Computed values

compound; symmetry; functional; remark; result; measured
TiSe2(0001) (P-3m1)/GaN(10-10) (P63mc) junction; -; r2SCAN+rVV10; this method failed a lab check: work of separation; work of separation (WoS) 0.548 J/m^2; -
RuAl(100) (Pm-3m)/SrO(100) (Fm-3m) junction; -; r2SCAN+rVV10; -; "d_min (film–substrate) 2.24 angstrom; interface dipole 2.96 eV"; -
I4/mmm In(101) on P-3m1 Mg3Sb2(0001); -; r2SCAN+rVV10; this method failed a lab check: work of separation; work of separation (WoS) 0.826 J/m^2; -
Cr(110) on NaTaO3(120) (orthorhombic perovskite structure); -; r2SCAN+rVV10; -; interface distance d_int 1.22 angstrom; -
Mn2TiNaKAs2O2; I4mm; DFT-r2SCAN; -; "max. atomic moment 3.75 μB; magnetisation μ0M 0.00 T; energy change from FM to the most stable non-FM ordering -492.4 meV per magnetic atom"; -
film of Ir(001) on Nb2O5(110); -; r2SCAN+rVV10; this method failed a lab check: a work of adhesion's change between two substrates; "interfacial cleavage energy 1.39 J/m^2; interfacial work of adhesion (bounded above by 2γ of the metal) 1.39 J/m^2; wetting angle 128 degrees"; -
CaF2(110) (Fm-3m) on a GdGaO3(001) (Pnma) substrate; -; r2SCAN+rVV10 with HSE06 band edges; 4f levels left out; "hole barrier from CaF2 into GdGaO3 -2.86 eV; electron barrier from GdGaO3 into CaF2 0.813 eV"; -
TiAl/CdS(000-1) Schottky contact; -; r2SCAN with HSE06 band edges; "this method failed a lab check: a barrier's change between two contacts on one III–V crystal; this method failed a lab check: a barrier's change between two nitrides or other such compounds on Si or Ge"; "n-type barrier height 0.186 eV; p-type barrier height 1.98 eV"; -
Ru(0001) on Y2Si2O7(110) (thortveitite structure); -; r2SCAN+rVV10 with HSE06 band edges; -; n-type barrier height 2.56 eV; -
CuAu(101) on HfO2(100) (polar orthorhombic hafnia structure); -; r2SCAN+rVV10 with HSE06 band edges; -; n-type barrier height 1.94 eV; -
Ag on BeTe(110); -; r2SCAN with HSE06 band edges; "this method failed a lab check: a barrier's change between two contacts on one III–V crystal; this method failed a lab check: a barrier's change between two nitrides or other such compounds on Si or Ge"; "n-type barrier height 1.88 eV; p-type barrier height 0.527 eV"; -
BaTiO3(100) (Amm2) on a Ba2CaWO6(001) (I4/m) substrate; -; r2SCAN+rVV10 with HSE06 band edges; -; "hole barrier from BaTiO3 into Ba2CaWO6 0.405 eV; electron barrier from Ba2CaWO6 into BaTiO3 -0.325 eV"; -
ScS(100) (Fm-3m)/Ru7B3(10-10) (P63mc) junction; -; r2SCAN+rVV10; -; "work of separation (WoS) 3.05 J/m^2; d_min (film–substrate) 2.42 angstrom; work function difference (ScS minus Ru7B3) -1.99 eV"; -
In/ZnS(110) Schottky contact; -; r2SCAN with HSE06 band edges; "this method failed a lab check: a barrier's change between two contacts on one III–V crystal; this method failed a lab check: a barrier's change between two nitrides or other such compounds on Si or Ge"; "n-type barrier height 1.28 eV; p-type barrier height 2.08 eV"; In on ZnS: Schottky barrier for electrons 1.5 eV (300 K, vacuum cleaved, photoresponse)
GaN/Al0.875In0.125N heterostructure on Al0.875In0.125N(10−10); -; HSE06 + SOC; -; "electron barrier from GaN into Al0.875In0.125N 0.502 eV; calculated bandgap of GaN 3.36 eV; calculated bandgap of Al0.875In0.125N 4.41 eV"; -
WC/ZnS(110) Schottky contact; -; r2SCAN with HSE06 band edges; "this method failed a lab check: a barrier's change between two contacts on one III–V crystal; this method failed a lab check: a barrier's change between two nitrides or other such compounds on Si or Ge"; "n-type barrier height 0.757 eV; p-type barrier height 2.60 eV"; -
SrF2(111) (Fm-3m)/InSe(0001) (P63/mmc) junction, lattice match 2; -; r2SCAN+rVV10; -; "work of separation (WoS) 0.205 J/m^2; d_min (film–substrate) 3.01 angstrom; interface dipole 0.102 eV"; -
In2Mg3BiPbTlO12; R3; DFT-r2SCAN; -; bulk modulus B 144 GPa; -
HfO2/GaN stack; -; r2SCAN with hybrid band edges; a learned potential made the glass; valence-band offset ΔEv (barrier for holes) 1.02 eV; the interface of GaN with HfO2: valence band offset 0.3 eV (in size)
film of TiAl(101) on corundum-structured Al2O3(01−12); -; r2SCAN+rVV10 with HSE06 band edges; -; n-type barrier height 3.46 eV; -
TaRuSb(110) (F-43m) with an IrGe(011) (Pnma) overlayer; -; r2SCAN+rVV10 with HSE06 band edges; this method failed a lab check: a barrier's change between two metals on one substrate; "n-type barrier height 0.461 eV; p-type barrier height 0.785 eV"; -
F-43m AlP(111)A on F-43m GaP(111)B, fit 3; -; r2SCAN+rVV10 with HSE06 band edges; -; "hole barrier from AlP into GaP -0.652 eV; electron barrier from GaP into AlP -0.600 eV"; the interface of AlP with GaP (zincblende): valence band offset 0.55 eV (GaP's edge is the higher)
TaO2(100) (P42/mnm)/AlGaN2(100) (Pmc21) [wurtzite (11-20)] junction; -; r2SCAN+rVV10; -; "d_min (film–substrate) 1.75 angstrom; interface dipole 1.52 eV"; -
Al9Pd4O16; P-3m1; DFT-r2SCAN; -; "max. atomic moment 0.08 μB; magnetisation μ0M 0.02 T; magnitude of the spin polarisation P at the Fermi energy 74 %"; -
HfTe2(0001) (P-3m1)/Li2Te(111) (Fm-3m) junction; -; r2SCAN+rVV10; -; "d_min (film–substrate) 3.16 angstrom; interface dipole 0.336 eV"; -
WTa3; Immm; DFT-r2SCAN; -; "work of adhesion to MgO(001) (r2SCAN) 0.65 J/m^2; interfacial energy γ with the (001) surface of MgO calculated using the r2SCAN functional 3.25 J/m^2; W_adh/(2γ_film) on MgO(001) calculated with r²SCAN 0.12"; -
bilayer with ZrSSe on top of MoTe2; -; r2SCAN+rVV10; unreliable, as it has next to no gap; "areal binding energy 15.9 meV/Å²; vertical distance between the layers 3.62 angstrom; interface dipole 0.208 eV"; -
P-3m1 HfS2(0001) on P-3m1 Hf2N2S(0001); -; r2SCAN+rVV10 with HSE06 band edges; -; "hole barrier from HfS2 into Hf2N2S -1.16 eV; electron barrier from Hf2N2S into HfS2 -1.06 eV"; -
bilayer with HfS2 on top of BiOI; -; r2SCAN+rVV10 with HSE06 band edges; this method failed a lab check: barrier for holes; hole barrier from BiOI into HfS2 0.0762 eV; -
V2C(110) (Pbcn)/SnSe(111) (Cmcm) junction; -; r2SCAN+rVV10; this method failed a lab check: work of separation; work of separation (WoS) 3.14 J/m^2; -
CoNb2B2; P4/mbm; DFT-r2SCAN; -; bulk modulus B 255 GPa; -
Pnma BaBr2(100) on P63/mmc BaNiO3(11-20); -; r2SCAN+rVV10; -; "work of separation (WoS) 1.04 J/m^2; d_min (film–substrate) 2.57 angstrom; interface dipole 2.00 eV"; -